DFT results

DFT (r2SCAN) predicts that GaSn2VO6 (space group R3) has a modulus of rigidity (G) of 61 GPa and a modulus of elasticity in tension of 161 GPa.